Calculated properties

Sm3Hg5 (Cmcm) by PBEsol → energy to lift an f electron into the empty bands, in the Hubbard-I limit 5.6 eV